[PBE] TaNbN2 in P321: density of states within about 0.4 eV of the Fermi energy = 0.130 states/eV per atom
[LDA] MoTe2 (molybdenum ditelluride), 2D form, +1% biaxial strain in its plane: lowest optical-branch frequency at the BZ center (negative for an imaginary mode) = 119.1 cm-1
[r²SCAN] zinc blende indium phosphide in F-43m, +0.75% uniaxial strain along [110]: mass density = 4.689 g/cm3, average distance from each atom to its closest neighbor = 2.557 Å, distance from phosphorus to the closest atom in its first coordination shell = 2.557 Å, distance from P to its farthest first-shell neighbor = 2.562 Å, ⟨ε_⊥⟩ = -0.216 %; vs experimental value: unstrained InP (F-43m): density = 4.79 g/cm³ (300 K)
[r²SCAN] MoSTe, 2D form (remark: doubtful): CBM depth below vacuum = 5.33 eV
[PBE+U] GdCo9Ge4 in I4/mcm: a = 7.864 Å, c-axis lattice parameter = 11.80 Å
[rigid-ion Morse (force field)] Mg4Zn3O7 in Cm, -1.5% uniaxial strain along [001]: E_strain = 1.846 meV atom⁻¹, applied uniaxial stress (σ > 0 for tension) = -4.157 GPa
[PBE+rVV10L] NbWS2Se2, sheet: E_vac − E_F = 5.59 eV
[r2SCAN+D3(BJ)] TiRu2Al in P4/mmm, +3% uniaxial strain along [001]: density of states within about 0.2 eV of the Fermi energy = 0.564 states/eV per atom, ⟨v_F⟩ = 4.149 10⁵ m/s, E_strain = 12.09 meV atom⁻¹, applied uniaxial stress (σ > 0 for tension) = 9.440 GPa
[PET-OMat-S (machine-learned potential)] PdNi3GeSi3 in Pm, at 4 GPa: average volume per atom = 12.9 Å3/atom
[r²SCAN] WNb in Cmmm: average volume per atom = 16.8 Å3/atom
[PET-OMAD-S (machine-learned potential)] BAlN2 in P3m1: lowest optical-branch frequency at the BZ center (negative for an imaginary mode) = 295.9 cm-1
[PBEsol] Li2TaNbO6 in C2, +1% biaxial strain in the (100) plane: theoretical E_g (direct) = 3.897 eV